formula	symmetry	system	method	remark	density of states within about 0.4 eV of the Fermi energy [states/eV per atom]
Ta1 Zn7	No. 225	substitutional Al on the Zn site (Al_Zn) (next to 12 Zn), on 1 of 28 sublattice sites	r2SCAN+SOC	doubtful	0.285
Nb2 Pd9 Pt1	No. 123	neutral Pt-on-Nb antisite (Pt_Nb), supercell of 24 atoms	PBEsol	-	0.759